At the r2SCAN+rVV10 level, neutral Al(In) (site 1 of 3) in In3Al5PAs7 (space group R3m) (48-atom cell, from the pure elements) (remark: doubtful: it includes the strain energy of another functional's geometry) shows a defect formation energy of -0.66 eV.
According to PBEsol, a neutral Sr vacancy (11-fold site) in SrGe2 (space group Pnma) (24-atom cell, Ge-rich) has a defect formation energy of 2.22 eV.
At the r²SCAN level, neutral In(i) in Cu6InO8Cl (space group Fm-3m) (32-atom cell, from the pure elements) shows a defect formation energy of 0.10 eV.
At the HSE06 level, neutral Vac(Ta) (site 1 of 5) in Ta5VC3 (space group P3m1) (36-atom cell, from the pure elements) (remark: doubtful: it includes the strain energy of another functional's geometry) shows a defect formation energy of 5.84 eV.
According to SOGGA11, neutral Sb(Al) in InAlSb2 (space group P-4m2) (32-atom cell, from the pure elements) has a defect formation energy of 2.19 eV.
At the BEEF-vdW level, neutral Pt(Ru) in Ru2CoPtAl4 (space group Cmmm) (32-atom cell, from the pure elements) (remark: doubtful: it includes the strain energy of another functional's geometry) shows a defect formation energy of -0.80 eV.
According to TM, neutral Fe(Pt) in Fe9Pt2Ni (space group P4/mmm) (48-atom cell, from the pure elements) (remark: doubtful: it includes the strain energy of another functional's geometry) has a defect formation energy of 0.88 eV.
At the r2SCAN+D3(BJ) level, a neutral Pt vacancy (8-fold site) in Nb4Pt5Sn5 (space group I-4) (28-atom cell, from the pure elements) (remark: doubtful: it includes the strain energy of another functional's geometry) shows a defect formation energy of 4.45 eV.
At the r2SCAN+D3(BJ)-ATM level, neutral V(Ca) in K2Ca2PAs (space group P4mm) (24-atom cell, from the pure elements) (remark: doubtful: it includes the strain energy of another functional's geometry) shows a defect formation energy of 4.51 eV.
At the LDA level, neutral Li(i) in Hg2TeBr3 (space group P2_1/c) (24-atom cell, from the pure elements) (remark: doubtful: it includes the strain energy of another functional's geometry) shows a defect formation energy of -1.59 eV.
According to PET-OMat-S (machine-learned potential), neutral Ti(W) in K2TiWN4 (space group I-4) (40-atom cell, from the pure elements) has a defect formation energy of 1.34 eV.
At the r²SCAN level, neutral V(Ga) (6-fold site) in MnFe6Ga6 (space group Immm) (26-atom cell, from the pure elements) (remark: doubtful: it includes the strain energy of another functional's geometry) shows a defect formation energy of 2.47 eV.
According to AM05, neutral V(Mg) (next to 2 Cu and 10 Mg) in Mg14NbCu (space group P-6m2) (48-atom cell, from the pure elements) (remark: doubtful: it includes the strain energy of another functional's geometry) has a defect formation energy of 0.84 eV.
According to PET-MAD-S 1.6 (machine-learned potential), neutral V(Y) (site 1 of 2) in Y8Si5As (space group I-4) (28-atom cell, from the pure elements) has a defect formation energy of 3.31 eV.
According to r2SCAN+D3(BJ), neutral Sb(i) in InSb2Se3 (space group P-3m1) (48-atom cell, from the pure elements) (remark: doubtful) has a defect formation energy of 2.57 eV.
According to HSE06, a neutral N vacancy (next to 3 Sc and 1 Sn) in MgSc6SnN8 (space group P-42m) (32-atom cell, from the pure elements) has a defect formation energy of 2.89 eV.
At the r²SCAN level, a neutral Mo-on-W antisite in WMo3N2 (space group P-4m2) (24-atom cell, from the pure elements) shows a defect formation energy of -0.39 eV.
According to PET-OMat-S (machine-learned potential), neutral Al(Fe) (14-fold site) in Fe4CoAl (space group P4/mmm) (24-atom cell, from the pure elements) has a defect formation energy of -0.15 eV.
According to PBEsol, neutral Ti(Mn) in TiMo2Mn (space group F-43m) (32-atom cell, from the pure elements) has a defect formation energy of 0.17 eV.
At the MACE-MPA-0+D3(BJ) (machine-learned potential) level, neutral V(Zr) (site 1 of 2) in ZrSe2 (zirconium(IV) selenide) (space group P6_3/mmc) (36-atom cell, Se-rich) shows a defect formation energy of 2.15 eV.
According to r2SCAN+rVV10, neutral Li(i) in LaNiO3 (space group Imma) (40-atom cell, from the pure elements) (remark: doubtful: it includes the strain energy of another functional's geometry) has a defect formation energy of 0.30 eV.
According to r²SCAN, neutral Sb(Ga) (site 2 of 6) in InGa6As4Sb3 (space group P1) (28-atom cell, from the pure elements) has a defect formation energy of 2.24 eV.
At the HSE06 level, neutral Zn(Te) in Cu2ZnGeS2Te2 (space group Fmm2) (32-atom cell, from the pure elements) (remark: doubtful: it includes the strain energy of another functional's geometry) shows a defect formation energy of 1.65 eV.
According to LDA, neutral P(Ga) (next to 3 As and 1 P) in In2GaPAs2 (space group P3m1) (48-atom cell, from the pure elements) (remark: doubtful: it includes the strain energy of another functional's geometry) has a defect formation energy of 1.81 eV.
At the PET-MAD-S 1.6 (machine-learned potential) level, neutral C(N) in Nb2CN (space group P-6m2) (32-atom cell, from the pure elements) shows a defect formation energy of 1.55 eV.
According to r²SCAN, neutral Pd(Fe) in Fe2Pd (space group Fd-3m) (24-atom cell, Pd-rich) has a defect formation energy of 0.23 eV.
According to PET-OMat-S (machine-learned potential), neutral V(Ni) in NiCuAl4 (space group P-3m1) (24-atom cell, from the pure elements) has a defect formation energy of 1.58 eV.
At the WC level, neutral V(O) (4-fold site) in BaAlP2O8 (space group P-3m1) (36-atom cell, from the pure elements) (remark: doubtful: it includes the strain energy of another functional's geometry) shows a defect formation energy of 0.65 eV.
According to GAM, a neutral Al-on-Sb antisite (site 3 of 3) in InAl5As3Sb3 (space group P3m1) (36-atom cell, from the pure elements) has a defect formation energy of 3.11 eV.
At the MACE-MPA-0 (machine-learned potential) level, a neutral S-on-Te antisite in Mo2SSe2Te (space group R3m) (24-atom cell, from the pure elements) (remark: doubtful: it includes the strain energy of another functional's geometry) shows a defect formation energy of -1.17 eV.
According to PET-MAD-S 1.6 (machine-learned potential), neutral Cu(i) in ScIn2S4 (space group Imma) (28-atom cell, from the pure elements) has a defect formation energy of 0.06 eV.
At the PBEsol level, neutral Ge(Al) in V6AlGe (space group Pm-3) (32-atom cell, from the pure elements) shows a defect formation energy of -1.01 eV.